Simulation summary

- Ga$_{2}$PoS$_{4}$ [I4/m, #87]: DFT (r2SCAN) energy above hull 0.0 meV/atom, cohesive energy 3.42 eV/atom, density 4.55 g/cm³, formation energy with spin-orbit coupling -0.625 eV/atom
- ordered Ga$_{0.75}$Al$_{0.25}$N [Cm, #8]: r2SCAN + spin-orbit coupling r2SCAN gap with the coupling 2.90 eV; vs experimental value: Ga0.75Al0.25N (alloy): optical gap = 4.2 eV (film, nanostructure, 10 K, approximate absorption edge, waveguide layer in GaN quantum dot heterostructure, photoluminescence excitation)
- C$_{2}$H$_{6}$NI$_{2}$ [P$\bar{1}$, #2]: r2SCAN+rVV10 field gradient Vzz (N) -1.58 ×10²¹ V/m², field gradient's asymmetry (N) 0.76, quadrupole coupling size (N) 0.779 MHz, highest NQR line (N) 0.733 MHz
- CuS$_{4}$TiZr [Imma, #74]: hybrid DFT (HSE06) calculated band gap 0.06 eV
- AuGaZn$_{4}$ [Imma, #74]: DFT (r2SCAN) energy of formation -0.07 eV/atom
- FeMgO$_{4}$Rh [P4$_{1}$22, #91]: r2SCAN+U largest spin moment within a sphere 3.76 μB, mean spin splitting in the top 1 eV of filled states 0.017 eV, mean spin splitting in the bottom 1 eV of empty states 0.020 eV, best other order less best altermagnet 3.8 meV per magnetic atom
- Cu2MgO4 [I41/amd]: DFT (r2SCAN) calculated band gap 0.78 eV
- Co$_{6}$InZr$_{12}$ [Im$\bar{3}$, #204]: DFT (r2SCAN) mean Bader charge (Zr) 1.03 e, mean Bader charge (Co) -1.75 e, mean Bader charge (In) -1.82 e
- CsPbNpO6 [Imma]: DFT (r2SCAN) electron mass (along b) 23 m_e
- GaNb$_{2}$Ru$_{5}$Si$_{2}$ [P4/mbm, #127]: DFT (r2SCAN) interband ε2 (0.5 eV) 14, interband ε2 (0.75 eV) 25, interband ε2 (1 eV) 29, interband ε2 (1.25 eV) 29, interband ε2 (1.5 eV) 33, interband ε2 (2 eV) 24
- C20H26N4O6 [P-1]: r2SCAN+rVV10 distance to the next valence band 0.01 eV
- BaCl$_{6}$V$_{2}$ [P$\bar{3}$1m, #162]: r2SCAN+U+rVV10 field gradient Vzz (Ba) -5.13 ×10²¹ V/m², field gradient's asymmetry (Ba) 0.00, quadrupole coupling size (Ba) 29.3 MHz, highest NQR line (Ba) 14.6 MHz, field gradient Vzz (V) 0.32 ×10²¹ V/m², field gradient's asymmetry (V) 0.00